First-principles data

* TiTa8(100) (space group I4/mmm, No. 139), 19.6-Å-thick slab: r2SCAN γ_surf 2.70 J/m2
* Al3Ga2N3As2 (space group C2, No. 5): r2SCAN V/N 14.8 Å^3/atom
* Sr2Ca6Ir (space group Fm-3m), Pt substituting for Ir, 1 in 4: r2SCAN substitution energy -1.18 eV
* Sb4SSeTe4 (space group Cm, No. 8), two-dimensional crystal, 2-layer stack: rev-vdW-DF2 CBM effective mass 0.11 m0
* Ag2Al (space group P-62m, No. 189), neutral aluminum vacancy (V_Al) (site 2 of 2), supercell of 27 atoms: PBEsol (remark: doubtful) DOS near EF (about ±0.4 eV) 0.217 states/eV per atom
* TaNb6C2N5 (space group P-6m2), O substituting for N (site 1 of 3), 6.67% O: r2SCAN DOS near EF (about ±0.4 eV) 0.329 states/eV per atom
* CoPbO6At(11-20) (space group P312, No. 149), 5.2-Å-thick slab: SOGGA (remark: doubtful: it includes the strain energy of another functional's geometry) γ_surf 0.51 J/m2
* Ca3Pd2As4 (space group C2/m), neutral Ca vacancy (site 1 of 2), 36-atom cell, from the pure elements: rev-vdW-DF2 (remark: doubtful: it includes the strain energy of another functional's geometry) defect formation energy 3.34 eV
* MgCd4Te5(11-20) (space group R3m, No. 160), 6.9-Å-thick slab: HSE06 theoretical lowest direct bandgap 2.419 eV
* MnPt2Se6, P substituting for Se (next to 1 Mn and 2 Pt) in a sheet, 1 in 18: PBEsol (remark: doubtful: the moment doesn't fit the electron count, so bands are partly filled on this k-mesh) total magnetic moment per cell 8.5 μB, maximum local spin moment 2.987 μB
* V2AlN (space group R-3m, No. 166), neutral aluminum vacancy (Vac_Al), supercell of 28 atoms: HSEsol DOS near EF (about ±0.4 eV) 0.637 states/eV per atom
* AgAlSnSe4 (space group I-4, No. 82), tellurium substituting for selenium (Te_Se), 1-in-20 replacement: PBEsol theoretical max. energy gap near EF 0.927 eV, theoretical energy of the lowest unoccupied state relative to the highest occupied state 0.927 eV; vs measured: undoped AgAlSnSe4 (tetragonal): band gap = 1.85 eV
* calcium orthogermanate (space group Fddd, No. 70): SevenNet-0 (machine-learned potential) formation energy per atom -2.61 eV/atom
* Li2TeF6(11-20) (space group P-31m, No. 162), 10.1-Å-thick slab: HSEsol ionization potential 8.70 eV
* double perovskite NaLa2RuO6, calcium substituting for sodium (Ca_Na), 1-in-4 replacement: HSE06 (remark: not the ground state; doubtful: the cell's symmetry or starting geometry may have kept it from a lower structure) theoretical max. energy gap near EF 1.369 eV, theoretical energy of the lowest unoccupied state relative to the highest occupied state 0.074 eV
* Ta4Ir5 (space group I4/mmm, No. 139): MACE-MPA-0 (machine-learned potential) elastic modulus C44 126.7 GPa, Poisson's ratio νH in the Hill approximation 0.341, polycrystalline longitudinal sound velocity 4.389 km s⁻¹, polycrystalline transverse sound velocity 2.155 km s⁻¹, Debye temperature from elastic wave velocities 287.4 K